Calculated properties

Within LAK on r2SCAN geometries, a Ga atom (bonded to 4 O; 3.01 Å from the defect) at an O vacancy holding two H (charge 0; as two H on metals; the missing O was bonded to 2 In, 1 Ga and 1 Zn; nearest metals In at 2.0 Å, Ga at 2.3 Å, In at 2.5 Å, Zn at 2.5 Å and Zn at 3.4 Å) in a-InGaZnO4 (low density, 4.75 g/cc) (remark: such values missed their lab check; a learned potential made the glass) is found to have a C_Q (e²qQ/h) of ⁷¹Ga of -20.0 MHz.
Within r2SCAN on PBEsol geometries, germanium replacing molybdenum at the pure edge (1/2)⟨111⟩ dislocation in Mo in #229 (1/2⟨111⟩(110) slip system, dislocation line along ⟨112⟩, one defect every 7.7 Å along the dislocation) (remark: this method missed its lab check in other metals) is found to have a binding energy to the dislocation (positive = attractive) of 0.98 eV.
Within r2SCAN+rVV10//rev-vdW-DF2, the reaction WHCp2* → WCp2* + H* on W(110) (remark: this method puts whole depositions too far uphill) is found to have a ΔrE for separately adsorbed species of -0.31 eV.
polar orthorhombic (Pca21) HfO2 with Ce on 6.25% of the cation sites ((111)-oriented film, ε = +1% (biaxial), one Hf30Ce2O64 special quasirandom structure, monodomain, x1 along the long cell axis, x3 along P referenced to fluorite) was studied in GGA-PBEsol (remark: not checked against measurements), where its stiffness matrix element C11 equals 345 GPa, its stiffness matrix element C22 equals 382 GPa, its stiffness matrix element C33 equals 375 GPa, its stiffness matrix element C23 equals 126 GPa, its stiffness matrix element C13 equals 105 GPa and its stiffness matrix element C12 equals 135 GPa.
Interstitial As (As_{i}) in zincite (ZnO) was studied in r2SCAN with HSE06 band edges (remark: a lower state may be missing; the host's gap may be too narrow), where its E(+/0) - E_VBM equals 2.00 eV and its donor ionization energy (+/0) equals 0.54 eV.
Within HSE, vacant O site near the boundary between Al2O3 and Al0.25Ga0.75N(0001) (2.9 Å deep in a-Al2O3 on N-face Al0.25Ga0.75N (000-1), interface 2, 3 Al neighbours) (remark: one site in one model) is found to have a total spin moment in charge state +2 of 0.00 μB and a minimum aluminum–aluminum separation across the vacancy in the +2 charge state of 3.35 Å.
Within GGA-PBEsol, a pseudomorphic Pt overlayer on Ir(111) (remark: the same calculation in r2SCAN+rVV10 missed its lab check on wetting) is found to have a per-atom energy of deposited monolayer 1 relative to the unstrained bulk metal (negative if the film wets the substrate) of -0.37 eV, a formation energy per atom of monolayer 2 relative to the unstrained bulk metal of -0.02 eV, a formation energy per atom of monolayer 3 relative to the unstrained bulk metal of 0.07 eV, a surface energy change Δγ at 1 ML, with the film metal referenced to its bulk of -0.94 J/m2 and a subsurface burial energy of the first monolayer, per atom (negative if burial is favored) of 0.60 eV.
Within ωB97X-D3(BJ), gaseous CHFCl⁻ (singlet, anion of: chlorofluoromethyl radical) is found to have a Hirshfeld charge of the carbon atom of -0.35 e, a Hirshfeld charge of the hydrogen atom of -0.04 e, a Hirshfeld charge of the fluorine atom of -0.23 e and a Hirshfeld charge of the chlorine atom of -0.38 e.